Simulation summary

[r2SCAN molecular dynamics] fluorinated m-HfO2(-111) (18.3 F/nm²), one impact of a neutral 50 eV Ar atom, off-normal angle 75°, line of incidence missing F at 0.6 Å above the top by 1.62 Å and F at 1.8 Å above the top by 1.93 Å, substrate at 0 K, z measured downward from the highest host atom, z < 0 above (remark: one trajectory, not a mean): kinetic energy of the slab (at 0.8 fs) = 0.00 eV, kinetic energy of the slab (at 5 fs) = 0.00 eV, kinetic energy of the slab (at 9.2 fs) = 0.00 eV, kinetic energy of the slab (at 13.4 fs) = 0.00 eV, kinetic energy of the slab (at 17.6 fs) = 0.00 eV, kinetic energy of the slab (at 21.7 fs) = 0.00 eV
[r2SCAN molecular dynamics] initially bare TiN(100), after 5.6 exchanges per nm² of N for O, one impact of a neutral 25 eV Ar atom, at normal incidence, trajectory 1.02 Å from the outermost O and 1.35 Å from Ti lying 0.2 Å below the top, 0 K substrate, depths referenced to the uppermost host atom, positive downward, negative above it (remark: one trajectory, not a mean): kinetic energy of the slab (at 1.2 fs) = 0.00 eV, kinetic energy of the slab (at 7.1 fs) = 0.00 eV, kinetic energy of the slab (at 13 fs) = 0.00 eV, kinetic energy of the slab (at 18.9 fs) = 0.05 eV, kinetic energy of the slab (at 26.3 fs) = 1.77 eV, kinetic energy of the slab (at 31.9 fs) = 6.20 eV